Computed values

We ran r2SCAN meta-GGA on the (0001) surface of TcRu (P-6m2) and found that its E_surf is 2.61 J/m^2.

We ran r2SCAN meta-GGA on the (0001) surface of Ba4Ta2O9 (P63/m) (remark: may be polar) and found that its E_surf is 1.29 J/m^2.

We ran r2SCAN+rVV10 on a (1 1 1)-oriented surface of Li2O (dilithium oxide) (No. 225) and found that its ionization potential is 4.12 eV.

When Pd3Th (1 0 0) (No. 221) is calculated with r2SCAN meta-GGA, the E_surf is 1.26 J/m^2.

When Sc2S3 (discandium trisulfide) (No. 12) is calculated with r2SCAN meta-GGA, the E_f is -2.19 eV atom⁻¹. As measured, Sc2S3 (Fddd) has a formation enthalpy of -1171.5 kJ/mol (298 K).

When trigonal GST427 is calculated with r2SCAN+rVV10, the B_0 is 40 GPa.

We ran HSE06 hybrid DFT on Ca3(BO3)As (P63/mmc) and found that its calculated VBM–CBM gap is 3.05 eV.

We ran r2SCAN+U on NdCrO3 (Pnma) and found that its elastic shear modulus is 100 GPa and its Young's modulus E is 255 GPa.

When FeSi-type RuGe (2 1 0) is calculated with r2SCAN meta-GGA, the E_surf is 1.87 J/m^2.

When CaFe4Al8 (I4/mmm) is calculated with r2SCAN meta-GGA, the crystallographic density D_x is 4.13 g/cm^3, the energy above the convex hull of competing phases is -25 meV per atom, the cohesive energy is 4.11 eV atom⁻¹ and the electronic DOS g(E_F) is 0.46 per eV per atom.

When V3Sc2O8 (No. 12) is calculated with r2SCAN meta-GGA, the elastic shear modulus is 76.7 GPa and the Young's modulus E is 203 GPa.

When Pb2TeS (R-3m) is calculated with HSE06 hybrid DFT, the calculated minimum direct band gap is 0.99 eV and the calculated band gap in the presence of spin-orbit coupling is 0.27 eV.

We ran r2SCAN meta-GGA on MgTiRh (P4/nmm) and found that its elastic shear modulus is 68 GPa and its Young's modulus E is 166 GPa.

We ran r2SCAN meta-GGA on L12 Ni3Ge (2 2 1) and found that its E_surf is 2.04 J/m^2.

We ran r2SCAN meta-GGA on Zr2Ni3 (Cmcm) and found that its maximum magnetic moment on an individual atom is 0.38 μB, its magnetization is 0.00 T, its absolute value of the spin polarization at E_F is 0.00 % and its energy by which FM order is favored over the best competing order is -4 meV per magnetic atom.

We ran r2SCAN meta-GGA on the (001) surface of Co2PS3 (P21) and found that its E_surf is 0.59 J/m^2.